a wurtzite AlN(0001) thin-film capacitor with its top and bottom W(110) electrodes shorted together (8 cation planes thick, bcc W strained to fit the film, abrupt single-domain model, polarized from bottom to top, with one N vacancy in the outermost layer at the top interface, one per 42 Å², neutral cell, planes counted from the interface that the polarization points away from) was studied in r2SCAN+rVV10 (remark: not checked against measurements), where its band shift ΔE in cation layer 7 (defective minus pristine, Fermi levels aligned) equals -0.27 eV and its band shift ΔE in cation layer 8 (defective minus pristine, Fermi levels aligned) equals -0.31 eV.
Within r2SCAN+rVV10, a wurtzite Al$_{0.67}$Sc$_{0.33}$N(0001) thin-film capacitor with its top and bottom Rh(111) electrodes shorted together (8 cation planes thick, ordered alloy with zigzag chains of the rarer cation, fcc Rh strained to fit the film, abrupt single-domain model, polarized from bottom to top, with one N moved from the film's outermost layer into the electrode at the bottom interface, one per 83 Å², neutral cell, planes counted from the interface that the polarization points away from) (remark: not checked against measurements) is found to have a band shift ΔE in cation layer 7 (defective minus pristine, Fermi levels aligned) of -0.02 eV and a band shift ΔE in cation layer 8 (defective minus pristine, Fermi levels aligned) of -0.01 eV.
a short-circuited TiN(111)/Hf$_{0.5}$Zr$_{0.5}$O$_{2}$(001)/TiN(111) capacitor with a polar Pca2_1 film and Ti-terminated electrodes (8 cation planes thick, ordered alloy, rock-salt TiN strained to fit the film, abrupt single-domain model, polarization counted from cubic fluorite, polarized from bottom to top, with one added O atom between cation planes 4 and 5 from the bottom, one per 79 Å², neutral cell, planes counted from the interface that the polarization points away from) was studied in r2SCAN+rVV10 (remark: not checked against measurements; the added atom left the layer that it was put in; the film became distorted at an interface), where its band shift ΔE in cation layer 7 (defective minus pristine, Fermi levels aligned) equals -0.12 eV and its band shift ΔE in cation layer 8 (defective minus pristine, Fermi levels aligned) equals -0.02 eV.